Task: estimate the r²SCAN result for a free-standing [100] nanowire (d = 0.78 nm) of cobalt silicide CoSi (P213) (20 atoms per unit cell, composition Co10Si10) (remark: magnetic here, unlike the bulk, perhaps spuriously; functionals differ widely on its moments; another spin state competes; another spin state is nearly tied, and may conduct very differently).
Answer: minimum local magnetic moment (negative if antiparallel to the largest) -0.84 μ_B and net magnetic moment per 20-atom cell (sum of atomic moments) 1.90 μ_B

Task: estimate the r2SCAN molecular dynamics result for the recoil ejection of F from the surface of non-crystalline SiO2 with free OH, rearranged, then with added HF at an areal density of 0.7 nm⁻² (fluorine at the very top of the slab, attached through 1 F–Si bond, recoiling perpendicularly outward, 0 K, 1.45 nm² cell) (remark: not checked against measurements; a learned potential made the glass).
Answer: estimated final outward KE of ejected F following a recoil of 8.694 eV 0.56 eV and estimated final outward KE of ejected F following a recoil of 10.2 eV 2.49 eV

Task: estimate the r2SCAN+rVV10 result for a 6-atom W cluster on monolayer h-BN (lowest heaped or upright form) (remark: the program warned about an electronic state).
Answer: net Bader charge of the cluster 0.80 e, ms of the cluster (Hirshfeld, net) 1.8 μ_B and E_adh (vs. isolated cluster at its as-adsorbed geometry, positive if bound) 2.66 eV

Q: What does LC-ωPBE-D3(BJ)/SMD//B3LYP-D4 give for aqueous-phase breaking of the Si–O bond in SiF-O by H3PO4 at a corner of the triangular prism Si6O9, on the edge linking its two triangles, the remaining corners H-terminated, as a cluster model of SiO2 (1 M etchant, 3 more waters treated explicitly, associative channel) (remark: this method missed its lab check; the vibrations don't confirm a saddle)?
A: The activation free energy at 25 °C (largest rise from the reactants or any earlier minimum) is 65.0 kJ/mol and the lg(k/s⁻¹) per bond from Eyring theory at 25 °C and c(etchant) = 1 mol/L is 1.4.

Task: estimate the HSE06 ΔSCF result for a Si atom (bonded to 3 C at 1.86 to 1.88 Å; 0.0 Å from the defect's centre; 0.4 Å into the 4H-SiC from the interface) at a Si dangling bond (backed by three C) (charge 0; spin moment 1 μB; 0.4 Å into the 4H-SiC from the interface) in a stack of SiO2/4H-SiC(1-100) (remark: atoms' shifts narrowly missed their lab check; one small model of the interface; the mean of any spin-split line; the frozen core made Si's shifts 12% too large in test molecules).
Answer: Si 2p core-level shift relative to the mean binding energy inside defect-free 4H-SiC -0.30 eV

Q: What does PBEsol ΔSCF on r2SCAN geometries give for an O atom (bonded to 2 Al at 1.74 to 1.75 Å and 1 Pt at 2.07 Å; 1.9 Å into the amorphous Al2O3 from the electrode's outer plane) in a stack of amorphous Al2O3 between Pt(111) electrodes (remark: atoms' shifts narrowly missed their lab check; one small model of the interface; the oxide's binding energies are probably too high)?
A: The Fermi-level-referenced O 1s binding energy (calibrated with one measured line) is 529.78 eV.

Q: What does LC-ωPBE-D3(BJ)/SMD//B3LYP-D4 with no outer waters give for the aqueous equilibrium [Pb(H2O)6]²⁺ + C10H12N2O8⁴⁻ ⇌ [Pb(C10H12N2O8)]²⁻ + 6 H2O (ligand, in any protonation state: ethylenediaminetetraacetate) (remark: the same calculation in ωB97M-V/SMD missed its lab check; the method's mean absolute error on like measurements is 10.4 log units)?
A: The log10 K_assoc at T = 25 °C is 43.3.

Q: What does HSE give for a near-interface hydrogen interstitial in a-Al2O3/bixbyite-In2O3(001) (2.3 Å on the In2O3 (bixbyite) side of interface 1, bonded to 1 oxygen at charge +1 but to 2 indium at charge -1) (remark: one site in one model; one charge is only metastable; its depth differs with its charge; this method missed its lab check; includes rebonding)?
A: The 1D configuration coordinate offset ΔQ, charge states +1/-1 is 14.5 amu^½ Å.